Calculated properties

formula; symmetry; functional; remark; result
monoclinic K2CdBr3Cl; No. 8; DFT (PBEsol); doubtful; hole mass (harmonic mean over directions) 1.224 m_e
triclinic HgAsAlSeTe3; No. 1; LAK; doubtful; hole mass (harmonic mean over directions) 0.898 m_e
rhombohedral NaGeP; No. 160; vdW-DF; -; "hole mass (harmonic mean over directions) 0.376 m_e; shear modulus (Hill average) 23.55 GPa; Young's modulus (Hill average) 57.61 GPa; elastic constant C11 84.81 GPa; elastic constant C12 13.14 GPa"
rhombohedral Ba2AuN; No. 160; DFT (PBEsol); doubtful; hole mass (harmonic mean over directions) 0.924 m_e
orthorhombic SrAl2S2Se2; No. 66; r2SCAN meta-GGA; -; "hole mass (harmonic mean over directions) 0.785 m_e; highest zone-centre vibration of the computed cell 485.3 cm⁻¹"
orthorhombic LuGaO3; No. 74; r2SCAN meta-GGA; doubtful; hole mass (harmonic mean over directions) 1.316 m_e
rhombohedral Hf2SnS3Se3; No. 146; vdW-DF3-opt2; doubtful: the gap is so narrow that the bands may be inverted; hole mass (harmonic mean over directions) 0.311 m_e
monoclinic ZnAl2Se3S; No. 8; LDA+U; doubtful; hole mass (harmonic mean over directions) 0.637 m_e